First-principles data

Ru3Co5 (#35) by OFR2 → near-Fermi-level density of states (DOS, window half-width ≈ 0.4 eV) 1.253 states/eV per atom, spin polarization around the Fermi energy -4.31 %, maximum spin magnetic moment on a single atom 1.467 Bohr magnetons
TiCrIr6 (#187), substitutional Au on the Ir site (Au_{Ir}) (site 2 of 2), 1 in 18 by DFT-PBEsol → near-Fermi-level density of states (DOS, window half-width ≈ 0.4 eV) 0.617 states/eV per atom
HfSn2S2Te3Se (#1) by rVV10 → near-Fermi-level density of states (DOS, window half-width ≈ 0.4 eV) 0.398 states/eV per atom, G_Hill 10.10 GPa, VRH-averaged elastic modulus E 26.97 GPa, highest Gamma-point phonon wavenumber of the calculated cell 281.9 1/cm, Poisson's ratio (Hill) 0.336
Zr6RuBi2 (#157), substitutional Sc on the Zr site (Sc_{Zr}) (13-fold site), 1 in 18 by DFT-HSE06 → near-Fermi-level density of states (DOS, window half-width ≈ 0.4 eV) 0.604 states/eV per atom